Calculated properties

According to optB88-vdW//rev-vdW-DF2, the reaction CH2C(C)CH* → CH2CC* + CH* on Al-terminated RuAl(100) precovered with 1.9 tmm per nm² (1.07 nm² cell, tmm: trimethylenemethane) (remark: the same calculation in rev-vdW-DF2 missed its lab check on clean surfaces' barriers; the barrier may be far too high, as the path may not begin at the reactant's lowest pose) has an activation barrier from the adsorbed reactant of 1.46 eV, a reverse activation barrier from the separately adsorbed products of 1.28 eV and an energy of the transition state less that on the clean surface, both relative to the gas of 0.09 eV. According to rev-vdW-DF2//r2SCAN+rVV10, the reaction Al(NMe2)* + 2 F* → Al vacancy + AlF2(NMe2)(g) at a top Al atom (originally bonded to 5 F) on a-AlF₃ (1.39 nm² supercell) (remark: not checked against measurements; one site of one small amorphous model) has a desorption energy of the etch product of 3.61 eV. According to r2SCAN + a wind-force scattering model, the jump of one matrix hafnium atom into an adjacent vacant hafnium site in dihafnium silicide [I4/mcm] (hop length 2.91 Å, hop vector (-0.31, 0.31, 0) in units of the lattice vectors a, b, c) (remark: this method missed its lab check; its sign is often wrong in transition metals) has an electron-wind coefficient K, the wind's effective charge times the resistivity (negative if pushed along the electron flow) (current along the jump) of 326 μΩ cm. At the BEEF-vdW on rev-vdW-DF2 geometries level, an ordered monolayer of the thiol C8H18S (R-SH → RS* + ½ H2, R = octyl) on (111) face of bare rhodium (packing density 4.6 molecules/nm², 2 per supercell) (remark: not checked against measurements) shows a reaction energy per molecule (from the uncoated surface and the gas, negative if favourable) of -1.96 eV and a work function of the uncoated surface of 5.36 eV. At the transition-state theory on r2SCAN+rVV10 level, MoCl5 adsorbed on bare WC(0001), ending in W (surface cell area 0.88 nm²) (remark: not checked against measurements; a lower, reacted state exists; the adsorbed molecule has a nearly broken bond) shows a Arrhenius activation energy of molecular desorption (250 °C) of 6.37 eV, a log10 of the prefactor of molecular desorption in s⁻¹ (250 °C) of 18.8, a log10 of the rate constant of molecular desorption in s⁻¹ (150 °C) of -57.1, a log10 of the rate constant of molecular desorption in s⁻¹ (250 °C) of -42.5, a log10 of the rate constant of molecular desorption in s⁻¹ (350 °C) of -32.7 and a log10 of the rate constant of molecular desorption in s⁻¹ (450 °C) of -25.6. According to ωB97M-V//r2SCAN+rVV10, the reaction [C6H6N]* + Mo(cht)(CO)3 → [C6H6N]Mo(cht)(CO)2* + CO (Mo(cht)(CO)3 = tricarbonyl(cycloheptatriene)molybdenum) at a full inhibitor layer of aniline (bound by aniline + OH* → C6H6N* + H2O; 4.5 per nm²), less one molecule per cell, on amorphous Al₂O₃ surface with an OH density of 7.2 nm⁻² (surface cell area 1.11 nm²) (remark: not checked against measurements; a spectator ligand has slipped on or left its metal; from a constrained structure, not a true saddle; one patch of a glass that a learned potential made; the slab has a lower form) has a transition-state energy (relative to the separated reactants) of 1.22 eV and an activation barrier (from the adsorbed state) of 2.01 eV. According to harmonic transition-state theory on rev-vdW-DF2, the dissociation of adsorbed SiH₂F₂ into adsorbed SiH₂F and F on Ir(211) (remark: this method missed its lab check on barriers; it probably has a faster way to split) has a log10 of the forward rate constant in s⁻¹ (200 °C) of 5.0, a log10 of the forward rate constant in s⁻¹ (300 °C) of 6.1, a log10 of the forward rate constant in s⁻¹ (400 °C) of 7.0 and a log10 of the reaction probability per collision from the gas (300 °C) of -6.4. At the PBE0-D3(BJ)//ωB97X-D3(BJ) level, the electron-induced dipolar dissociation of gaseous RhF₂Cl into Cl⁻ and RhF₂⁺ (remark: not checked against measurements) shows a thermochemical threshold energy at 0 K of 9.26 eV.